First-principles data

At the DFT-PBE level, GeSi$_{3}$C$_{3}$Sn (11-20) (P3m1) (8.5 Å film) shows a surface energy of 0.7 J/m2.
At the PBE+D3 level, InAlO$_{3}$ (11-20) (R3c) (5.2 Å film) (remark: doubtful: it includes the strain energy of another functional's geometry) shows a surface energy of 1.4 J/m2.
According to PET-OMAD-S (machine-learned potential), YAgTe$_{2}$ (1 0 0) (P-42$_{1}$m) (17.3 Å film) has a surface energy of 0.5 J/m2.
According to DFT-PBE, CoAg (1 1 0) (P4/nmm) (3.9 Å film) (remark: doubtful: it includes the strain energy of another functional's geometry) has a surface energy of 1.5 J/m2.
At the DFT-PBE level, ScNb (11-20) (P-6m2) (9.2 Å film) shows a surface energy of 1.3 J/m2.
According to LDA (VWN), Ni (1 1 1) (Fm-3m) (8.1 Å film) (remark: doubtful: it includes the strain energy of another functional's geometry) has a surface energy of 2.5 J/m2. Experimentally, Ni (Fm-3m) has a mean surface energy of 1.9 J/m² (at high temperature, weighted wire creep).
According to MACE-MPA-0 (machine-learned potential), ordered Hf$_{0.5}$Zr$_{0.5}$O$_{2}$ (1 0 0) (Cmmm) (3.5 Å film) has a surface energy of 1.6 J/m2.
According to rigid-ion Morse (force field), anatase-type SnO$_{2}$ (0 0 1) (5.2 Å film) has a surface energy of 1.4 J/m2.
According to DFT-r2SCAN, the (001) surface of ThGe2 (Cmcm) (4.0 Å film) has a surface energy of 1.0 J/m2.
According to DFT-r2SCAN, tetragonal scheelite BiVO$_{4}$ (0 0 1) (8.7 Å film) (remark: doubtful: it includes the strain energy of another functional's geometry) has a surface energy of 0.5 J/m2.
At the DFT-PBE level, the (100) surface of Ni3Fe (Pmmn) (8.1 Å film) shows a surface energy of 2.0 J/m2.
At the DFT-r2SCAN level, half-Heusler ScNiSb (1 1 0) (F-43m) (4.3 Å film) shows a surface energy of 1.4 J/m2.